First-principles data

Formula & Symmetry & Method & Remark & Energy of mixing from CdCN2 and SrCN2 in the R-3m structure [meV/atom] \\
\hline
C3 Cd1 N6 Sr2 & C2/m, No. 12 & TPSS & doubtful: it includes the strain energy of another functional's geometry & 10.30 \\